{"formula": "first transition state in the aqueous cleavage of the Si-Si bond of SiH2(OH)-SiH2CH3 (a cluster model of carbon-doped silicon) by HF", "case": "3 further explicit waters, etchant at 1 mol/L, associative path; at this point: Si-F forms and 2 H transfers", "xc": "B3LYP-D4/C-PCM", "Si–Si distance to the leaving group [Å]": 2.355, "imag. freq. (abs. value) [cm^-1]": 555, "r(Si–F, forming) [Å]": 1.991, "forming bond–leaving group bond angle [°]": 83}
{"formula": "MgO", "case": "P atom occupying an O lattice site, charge-state-specific ground-state geometry", "xc": "r²SCAN", "remark": "not checked against measurements", "ΔV_rel (q = +1, E_F = E_V) [Å^3]": 19.2, "trace of the relaxation volume tensor for q = +1, E_F at the CBM [Å^3]": 29.0}
{"formula": "Al3Ti", "sg": "I4/mmm, No. 139", "case": "Si atom occupying a Ti lattice site, tetragonal D0_22-ordered, space group I4/mmm (No. 139)", "xc": "r²SCAN", "remark": "not checked against measurements", "defect formation energy relative to the lowest-energy Si site at the Al-rich limit where a native defect becomes spontaneous [eV]": 0.99, "defect formation energy relative to the lowest-energy Si site at the Ti-rich limit where a native defect becomes spontaneous [eV]": 3.64, "defect formation energy relative to the lowest-energy Si site, with chemical potentials halfway between their extremes [eV]": 2.31}
{"formula": "surface reaction Ta(CH3)2Cl_ads → Ta(CH3)Cl_ads + CH3_ads on TaSi2(10-12), Si termination", "xc": "optB88-vdW//rev-vdW-DF2", "remark": "this method puts whole depositions too far uphill; the surface itself rearranges", "reaction energy with each species adsorbed separately [eV]": -0.56}
{"formula": "freestanding (110)-oriented monoclinic ZrO2 (P21/c) thin film with a thickness of 8 cation layers", "case": "bare slab subjected to a biaxial strain of +3%", "xc": "r2SCAN+rVV10", "remark": "not checked against measurements; the k-mesh can miss a band edge", "EA (bulk band edge, mean of both faces) [eV]": 1.91}
{"formula": "second intermediate in the aqueous oxidation of the Ge-Si bond of Ge(OSiH3)3-SiH3 (a cluster model of SiGe under its native oxide) by H2O2", "case": "3 further explicit waters, etchant at 1 mol/L, multistep oxidation; at this point: with the bond broken and nothing in its place", "xc": "B3LYP-D4/C-PCM", "r(Ge–Si_leaving) [Å]": 4.338}
{"formula": "amorphous In-Ga mixed oxide with a molar In-to-Ga ratio of 1:1", "case": "O atom (bonded to 1 In and 2 Ga; 2.92 Å from the defect) at interstitial H (charge -1; as a hydroxyl; nearest metals Ga at 2.4 Å, In at 2.6 Å, Ga at 2.9 Å, Ga at 3.0 Å and Ga at 3.1 Å)", "xc": "LAK on r2SCAN geometries", "remark": "such values missed their lab check; a learned potential made the glass; metals trap two of the electrons, and in HSE06 such forms are almost never as stable as charge +1; includes a lasting rearrangement of the glass", "¹⁷O NMR quadrupolar coupling parameter C_Q [MHz]": 5.34}
{"formula": "gas-phase reaction Si2H6 + HF → SiH3F + SiH4", "xc": "transition-state theory on ωB97M-V//PBE0-D3(BJ)", "remark": "not checked against measurements; the barrier from the reactants' complex may be much higher", "log10(k′/s⁻¹), with k′ the pseudo-first-order rate constant at 100 Pa co-reactant and 200 °C": -12.3, "log10(k′/s⁻¹), with k′ the pseudo-first-order rate constant at 100 Pa co-reactant and 300 °C": -9.5, "log10(k′/s⁻¹), with k′ the pseudo-first-order rate constant at 100 Pa co-reactant and 400 °C": -7.5}